At the r2SCAN ΔSCF on r2SCAN+rVV10 geometries level, a C atom (in C5H5Mg; bonded to H, 2 C and Mg; one of 5 alike) of the adsorbed product of the step O-H* + MgCp2 → O-Mg(C5H5)* + CpH on α-cristobalite SiO2(101) surface with 4.9 single silanol groups per nm² (surface coverage 0.61 nm⁻²) (remark: its lab check passed, but had no case like this; the product may have lower forms) shows a BE(C 1s) relative to E_vac of the surface prior to adsorption (single-line experimental calibration) of 289.58 eV.
At the LAK on r2SCAN geometries level, an O vacancy holding one H (charge 0; as H on metal; the missing O was bonded to 2 In and 1 Ga; nearest metals Ga at 2.1 Å, Ga at 2.3 Å, In at 2.5 Å, In at 2.7 Å and In at 3.4 Å) in a-InGaZnO4 (remark: not checked against measurements; a learned potential made the glass; it may ionize in a larger cell; this form is never the stable one in HSE06) shows a standard deviation of the full EPR spectrum due to In, Ga and H hyperfine splittings of 699.5 mT, a standard deviation of the full EPR spectrum due to In, Ga and H hyperfine splittings excluding the largest-contributing nucleus of 27.8 mT and a normalized participation ratio of the spin density (~170-atom cell) of 0.032.